Computed values

Within SG4, FeCu2Ga4 (I4/mmm) is found to have a calculated band gap of 0.00 eV. Within r2SCAN, chalcopyrite SnCdP₂ (+2.25% shear strain between [001] and [100]) is found to have a lowest Γ-point phonon frequency excluding acoustic modes (imaginary reported as negative) of 59.67 cm⁻¹. Ti3VC3N (R3m) was studied in PET-OMat-S (machine-learned potential), where its C44 equals 188.3 GPa, its Poisson's ratio (Hill) equals 0.226, its polycrystalline longitudinal elastic wave velocity vl equals 9.706 km/s, its speed of sound (shear waves, polycrystal) equals 5.778 km/s and its ΘD (elastic) equals 891.8 K. AlB₄N₅ (I4̄) (+3% biaxial strain in the (001) plane) was studied in r2SCAN, where its calculated band gap equals 4.08 eV. Within HSE06, TiLi₂N₂ (P3̄m1) is found to have a calculated band gap of 1.93 eV. Within PBEsol, AlCaNaH₆ (F4̄3m) is found to have a volume of 9.8 A^3/atom. Within LDA (VWN), HfPt2 (I4/mmm) is found to have a density of states within about 0.2 eV of the Fermi energy of 0.568 states/eV per atom and a ⟨vF⟩ of 4.181 10⁵ m/s. SnIn₄O₈ (C2/m) was studied in HSE06, where its calculated band gap equals 2.74 eV.